First-principles data

According to harmonic transition-state theory on r²SCAN+rVV10//rev-vdW-DF2, the reaction RhCp(CO)2* → RhCp(CO)* + CO* on Rh(211) precovered with 7.9 O per nm² (surface cell area 1.78 nm²) (remark: the same calculation in rev-vdW-DF2 missed its lab check on clean surfaces' barriers; the layer rearranges into a higher form than its reference, and a lower one may exist; an adsorbate's ring lies on the surface, and has nearly left its metal; the barrier may be too high, as the path starts above the reactants' lowest state; the slab's lower magnetic state isn't used; may be too fast, as any rise to the separated fragments isn't counted) has a log10 of the forward rate constant in s⁻¹ (200 °C) of 6.2, a log10 of the forward rate constant in s⁻¹ (300 °C) of 7.4 and a log10 of the forward rate constant in s⁻¹ (400 °C) of 8.3. At the harmonic transition-state theory on r²SCAN+rVV10//rev-vdW-DF2 level, the reaction Ru(EtCp)2* → Ru(cyclo[C(CH2CH3)CCHCHCH])(EtCp)* + H* on Ru(10-15) precovered with 5.9 NH per nm² (1.69 nm² cell) (remark: the same calculation in rev-vdW-DF2 missed its lab check on clean surfaces' barriers; the layer rearranges into a higher form than its reference, and a lower one may exist; an adsorbate's ring lies on the surface, and has nearly left its metal; an adsorbed state may be short-lived; the search may have missed a lower arrangement of the layer; the barrier may be too low, as DFT didn't follow the whole path; may be too fast, as any rise to the separated fragments isn't counted) shows a log10 of the forward rate constant in s⁻¹ (200 °C) of 10.7, a log10 of the forward rate constant in s⁻¹ (300 °C) of 11.1 and a log10 of the forward rate constant in s⁻¹ (400 °C) of 11.4. At the harmonic transition-state theory on optB88-vdW//rev-vdW-DF2 level, the reaction SiHCl3* → SiCl3* + H* on Si-terminated IrSi(011) (axes b < a < c) precovered with 2.5 CH2CHCH2 per nm² (surface cell area 1.57 nm²) (remark: the same calculation in rev-vdW-DF2 missed its lab check on clean surfaces' barriers; the saddle has no imaginary mode on a rigid slab; may be too fast, as any rise to the separated fragments isn't counted) shows a log10 of the forward rate constant in s⁻¹ (200 °C) of 3.7, a log10 of the forward rate constant in s⁻¹ (300 °C) of 5.2, a log10 of the forward rate constant in s⁻¹ (400 °C) of 6.2 and a log10 of the reaction probability per collision from the gas (300 °C, if the layer doesn't block it) of -6.6. According to harmonic transition-state theory on optB88-vdW//rev-vdW-DF2, *SiCl2N(CH3)2 → *N(CH3)2 + *SiCl2 on the Si-terminated (110) facet of Mo5Si3 (remark: the same calculation in rev-vdW-DF2 missed its lab check on barriers) has a log10 of the forward rate constant in s⁻¹ (200 °C) of 7.6, a log10 of the forward rate constant in s⁻¹ (300 °C) of 8.7, a log10 of the forward rate constant in s⁻¹ (400 °C) of 9.5 and a log10 of the backward rate constant in s⁻¹ (300 °C, per site at unit coverages) of 3.2. According to harmonic transition-state theory on RPBE//rev-vdW-DF2, CH3CH2I* → C2H5* + I* on Ir(111) precovered with 7.8 Cl/nm² (surface cell area 1.03 nm²) (remark: the barrier may be too high, as the path starts above the reactants' lowest state; the layer rearranges into a higher form than its reference, and a lower one may exist; the search may have missed a lower arrangement of the layer; a lower path, on which other bonds change too, may exist; the reactant is unbound in this method, so this means little) has a log10 of the forward rate constant in s⁻¹ (200 °C) of -8.3, a log10 of the forward rate constant in s⁻¹ (300 °C) of -4.6 and a log10 of the forward rate constant in s⁻¹ (400 °C) of -1.9. At the harmonic transition-state theory on r²SCAN+rVV10//rev-vdW-DF2 level, the dissociation of adsorbed MoO2Br2 into adsorbed MoO2Br and Br on C2H5-precovered Mo(110) (3.6 C2H5 per nm²) (surface cell area 1.12 nm²) (remark: the same calculation in rev-vdW-DF2 missed its lab check on clean surfaces' barriers; the layer rearranges into a higher form than its reference, and a lower one may exist; the saddle has no imaginary mode on a rigid slab; may be too fast, as any rise to the separated fragments isn't counted) shows a log10 of the forward rate constant in s⁻¹ (200 °C) of 8.0, a log10 of the forward rate constant in s⁻¹ (300 °C) of 8.9 and a log10 of the forward rate constant in s⁻¹ (400 °C) of 9.5. At the harmonic transition-state theory on RPBE//rev-vdW-DF2 level, Si2H6* dissociation to 2 SiH3* on the Si termination of Mo3Si(110), precovered with 5.9 I per nm² (surface cell area 1.35 nm²) (remark: it may split as it lands; the layer rearranges into a higher form than its reference, and a lower one may exist; the reactant is unbound in this method, so this means little) shows a log10 of the forward rate constant in s⁻¹ (200 °C) of -18.9, a log10 of the forward rate constant in s⁻¹ (300 °C) of -13.8 and a log10 of the forward rate constant in s⁻¹ (400 °C) of -10.2. According to harmonic transition-state theory on rev-vdW-DF2, the reaction HCO* → CO* + H* on Si-terminated ZrSi2(021) (axes c < a < b) (remark: this method missed its lab check on barriers) has a log10 of the forward rate constant in s⁻¹ (200 °C) of 4.3, a log10 of the forward rate constant in s⁻¹ (300 °C) of 5.8, a log10 of the forward rate constant in s⁻¹ (400 °C) of 6.9 and a log10 of the backward rate constant in s⁻¹ (300 °C, per site at unit coverages) of 3.4.